Simulation summary

Calculations on a P-on-N substitution (site 5 of 8) in YSc3Al4N8 (Cm) (3.12% P doping) with LDA (remark: doubtful: the cells may differ in a second way, such as a distortion that only some of them made, so their differences needn't come from the stated change) yield a calculated largest eigenvalue gap in the neighborhood of the Fermi level of 0.961 eV and a calculated E_gap (HOMO-LUMO) of 0.961 eV.